* Dy4B6O15 [C2/c, no. 15]: r2SCAN meta-GGA elastic constant C44 99.2 GPa, elastic constant C55 86.2 GPa, elastic constant C66 98.0 GPa, elastic constant C15 -5.2 GPa, elastic constant C25 14.3 GPa, elastic constant C35 -18.9 GPa
* intermetallic HfCoZn2 [Pmmn, no. 59]: r2SCAN meta-GGA Fermi-level density of states 0.43 per eV per atom
* C40H34N4 [P-1, no. 2]: HSE06 hybrid DFT calculated E_gap 1.84 eV
* intermetallic BaAu6Sn4 [P-6, no. 174]: r2SCAN meta-GGA principal EFG component Vzz at the Ba site -4.28 ×10²¹ V/m², asymmetry parameter of the electric field gradient at Ba 0.00, magnitude of CQ(Ba) 24.4 MHz, Ba NQR frequency ν_NQR (highest line) 12.2 MHz
* La2RhN3 (lanthanum rhodium nitride) [Immm, no. 71]: r2SCAN meta-GGA intraband plasma frequency 3.77 eV, Fermi velocity vF (rms) 4.78 ×10⁵ m/s, ρ0 × λ 19.3 ×10⁻¹⁶ Ω m², ħω_p,min 1.15 eV, maximum plasma frequency 6.27 eV, resistivity × MFP along the best axis 7.59 ×10⁻¹⁶ Ω m²
* WNCl3 [P-1, no. 2]: r²SCAN+rVV10 W–N nearest-neighbor distance 1.71 Å, W–Cl nearest-neighbor distance 2.28 Å
* C18H18Cl2F4N2Pd [P-1]: r²SCAN+rVV10 effective mass of electrons at an angle of 6° to [011] 7.4 m₀, effective mass of electrons at an angle of 11° to [11−1] 22 m₀, conduction-band effective mass 21° off the bc-plane normal 31 m₀
* intermetallic Ti2MnCu [Fm-3m, no. 225]: r2SCAN meta-GGA net magnetic moment μ 0.00 μ_B/atom
* intermetallic Ti2NbPd9 [P4/mmm, no. 123]: r2SCAN meta-GGA max. atomic-sphere spin moment ms 0.40 Bohr magnetons
* intermetallic NiPdZn4 [C2/m, no. 12]: r2SCAN meta-GGA bare Drude plasma energy 7.36 eV, minimum unscreened plasma energy over polarizations 5.91 eV, first (lowest) plasmon energy 13.63 eV, plasmonic figure of merit −ε′/ε″ at 633 nm 0.48, solar absorptivity of the opaque material 30 %, visible light transmittance of a 10 nm film 31 %
* RbLiNpBr6 (rubidium lithium neptunium bromide) [P-31c, no. 163]: r²SCAN+rVV10 electron effective mass m* 46.00 m₀
* CaMnO3 [I4/mcm]: r²SCAN+U mean atomic volume 10.3 Å³ per atom
* intermetallic Y2Pd3AuAl4 [P-4m2, no. 115]: r2SCAN meta-GGA Fermi-level density of states 0.60 per eV per atom
* Ce2Co15Al2 [R-3m]: r2SCAN meta-GGA average atomic basin volume of cerium from Bader analysis 18.2 Å3, average atomic basin volume of cobalt from Bader analysis 13.1 Å3, average atomic basin volume of aluminum from Bader analysis 7.3 Å3
* GaCeSbO6 [P-31c, no. 163]: HSE06 hybrid DFT calculated E_gap 3.38 eV
* MnAuZn6 [P4/mmm]: r2SCAN meta-GGA Mn–Zn nearest-neighbor distance 2.67 Å, shortest Zn–Zn bond length 2.67 Å, Au–Zn nearest-neighbor distance 2.73 Å
* La5In2Te2 (lanthanum indium telluride) [Cmce, no. 64]: r²SCAN+rVV10 DOS at EF with SOC 0.72 per eV per atom
* Ca6AgAu2 [Immm]: r2SCAN meta-GGA intraband plasma frequency 2.44 eV, Fermi velocity vF (rms) 3.21 ×10⁵ m/s, ρ0 × λ 29.0 ×10⁻¹⁶ Ω m², ħω_p,min 2.23 eV, maximum plasma frequency 2.62 eV, resistivity × MFP along the best axis 27.0 ×10⁻¹⁶ Ω m²
* RbVF4·2H2O [C2/c, no. 15]: r²SCAN+U O–H nearest-neighbor distance 0.99 Å, H–F nearest-neighbor distance 1.57 Å, V–F nearest-neighbor distance 1.91 Å, Rb–F nearest-neighbor distance 2.85 Å
* intermetallic Ba2CuAl [R3m, no. 160]: r²SCAN+rVV10 reflection dip wavelength λ_dip 400 nm, reflectivity at the dip 24 %
* Sr5Ga6O14 (strontium gallium oxide) [P21/c, no. 14]: r2SCAN meta-GGA elastic constant C11 148 GPa, elastic constant C12 77.5 GPa, elastic constant C13 59.0 GPa, elastic constant C22 171 GPa, elastic constant C23 65.4 GPa, elastic constant C33 172 GPa
* Nb4GeC2N [P-6m2]: r2SCAN meta-GGA ⟨ε2^inter⟩ (800–2500 nm) 39
* Ba6Y2Ga4O15 (barium yttrium gallium oxide) [P2/c, no. 13]: r2SCAN meta-GGA formation energy -2.89 eV atom⁻¹
* C4H18B12 [C2/c, no. 15]: r²SCAN with spin–orbit coupling SOC-induced valence-band spin splitting 0.00 meV, spin-splitting parameter α of the valence band 0.00 eV Å, magnitude of the conduction-band spin splitting 0.00 meV, conduction-band spin-splitting constant α 0.00 eV Å
* La3GeN [P4/mbm]: r²SCAN+rVV10 saturation magnetic polarisation Js 0.084 T, spin polarization at the Fermi level -3 %
* KCuFeS2 (potassium copper iron sulfide) [I-4m2, no. 119]: r2SCAN meta-GGA magnitude of CQ(Cu) 9.15 MHz, Cu NQR frequency ν_NQR (highest line) 4.58 MHz, principal EFG component Vzz at the Fe site -13.8 ×10²¹ V/m², asymmetry parameter of the electric field gradient at Fe 0.12, principal EFG component Vzz at the S site 3.07 ×10²¹ V/m², asymmetry parameter of the electric field gradient at S 0.22
* ZrSnTe4 (zirconium tin telluride) [Cmc21, no. 36]: r²SCAN+rVV10 shifted to the HSE06 gap refractive index n (λ → ∞) 3.59, high-frequency dielectric constant 12.9, index of refraction at 589 nm 4.25, birefringence Δn at long wavelengths 0.542, birefringence Δn at 589 nm 0.858, energy at which direct absorption first reaches 1 per micrometre 1.07 eV
* intermetallic BaAuIn2Ga [Imm2, no. 44]: r2SCAN meta-GGA Au–Ga nearest-neighbor distance 2.71 Å, Au–In nearest-neighbor distance 2.76 Å, Ba–In nearest-neighbor distance 3.60 Å
* RbReF6 (rubidium rhenium fluoride) [R-3m, no. 166]: r2SCAN meta-GGA net magnetic moment μ 0.25 μ_B/atom
* K4Ce3TiS8 [R-3m]: r²SCAN+rVV10 energy separation to the next valence band of the same spin 0.00 eV, energy separation between the spin-up and spin-down valence-band maxima 2.01 eV
* Y2NiTiO6 (yttrium nickel titanium oxide) [R3, no. 146]: r²SCAN+U formation energy -3.22 eV atom⁻¹
* intermetallic ScHfAu2Ga2 [P-6m2, no. 187]: r2SCAN meta-GGA Fermi-level DOS projected onto Sc 3d orbitals (per eV per Sc atom) 1.09, Fermi-level DOS projected onto Hf 5d orbitals (per eV per Hf atom) 1.53, Fermi-level DOS projected onto Au 5d orbitals (per eV per Au atom) 0.13, Fermi-level DOS projected onto Ga 4s orbitals (per eV per Ga atom) 0.020, Fermi-level DOS projected onto Ga 4p orbitals (per eV per Ga atom) 0.33